r2SCAN molecular dynamics run on pristine W(100), one impact of a neutral 15 eV He atom, incident along the normal, on a line that passes 1.18 Å from W at the top and 1.79 Å from W at the top, slab at 0 K (remark: not checked against measurements; one trajectory, not a mean) finished: final kinetic energy of the scattered He atom = 13.61 eV, He energy retention on reflection = 90.7 %, polar exit angle θ_f of scattered He, measured from the normal = 26 deg, total scattering angle of reflected He with respect to the incident beam direction = 154 deg